[PBEsol] V7Co (Im-3m), vanadium-site Zr (Zr_V) (next to 8 V), substituted fraction x = 1/28: substitution energy E_sub = 1.30 eV
[TM] VNbW2O10 (P4mm), neutral missing O atom (Va_O) (next to 1 V), supercell size: 28 atoms: total spin moment per cell = 2.09 μ_B, largest local magnetic moment (spin contribution) = 1.786 μ_B
[PET-OMat-S (machine-learned potential)] Zr3Cu4Si4 (C2/m), Zr-site W (W_Zr) (12-fold site), substituted fraction x = 1/9: substitution energy E_sub = 2.72 eV
[HSE06] MgSnPAs (I212121), In substituting for Sn, 1 in 8: calculated largest E_g near the Fermi energy = 1.548 eV, calculated energy gap between occupied and unoccupied states = 0.000 eV
[SevenNet-0 (machine-learned potential)] TiTaIn2 (P4/mmm): minimum optical phonon frequency ω_min at the Γ point (imaginary modes negative) = 78.40 cm-1
[PBEsol] Ru3CoRh2Al6 (Cmmm) (remark: doubtful: it relaxed to a cell whose proportions differ from the given one's by over 8%): longitudinal wave speed c_L in a polycrystal = 6.859 km/s, speed of sound (shear waves, polycrystal) = 3.886 km/s, θ_D from elastic constants = 548.8 K
[r2SCAN] SrMg9Ag2 (P6/mmm), Ag-site In (In_Ag), substituted fraction x = 1/12: length of lattice vector a = 9.684 Å, unit-cell edge length c = 3.504 Å, mean dopant-site bond length (CN = 9) = 2.977 Å, ΔV/V (per-atom volumes) = 0.303 %
[rigid-ion Morse (force field)] scheelite zirconium germanate, (101) surface plane, d_slab = 8.8 Å: surface energy = 2.18 J/m2
[HSE06] LaRu2Si2N (I4/mmm), Si-site Ge (Ge_Si), Ge doping level: 5.56%: D(E) averaged from about 0.4 eV below to about 0.4 eV above E_F = 0.184 states/eV per atom
[r2SCAN+rVV10] La8GeSe7 (I4/mmm), Se-site P (P_Se) (site 2 of 2), substituted fraction x = 1/14: D(E) averaged from about 0.4 eV below to about 0.4 eV above E_F = 0.494 states/eV per atom
[r2SCAN] Co2Pt2Ni3 (C2/m): minimum optical phonon frequency ω_min at the Γ point (imaginary modes negative) = 102.4 cm-1
[HSE06] TaNbMoP3 (Amm2), Nb-site Hf (Hf_Nb), substituted fraction x = 1/5: D(E) averaged from about 0.4 eV below to about 0.4 eV above E_F = 0.205 states/eV per atom
[HSE03+SOC] BaPdGe2 (R-3m), (11-20) surface plane, d_slab = 6.4 Å: vacuum work function = 3.30 eV
[SCAN+rVV10] Cs3NaTe4 (Immm), (100) surface plane, d_slab = 8.6 Å (remark: doubtful: it includes the strain energy of another functional's geometry): surface energy = 0.27 J/m2
[HSE06] LaIr2GaGe (P4/nmm), (100) surface, 10.5 Å film: vacuum work function = 3.72 eV
[HSE06] Ca3Y3P3TeS2 (Cm): modulus of rigidity (Hill average) = 45.12 GPa, aggregate Young's modulus Y (VRH) = 109.9 GPa, mixing energy relative to CaYPTe and CaYPS in the R3m structure = 24.18 meV atom⁻¹, Poisson's ratio ν_H in the Hill approximation = 0.217, longitudinal wave speed c_L in a polycrystal = 5.756 km/s, speed of sound (shear waves, polycrystal) = 3.459 km/s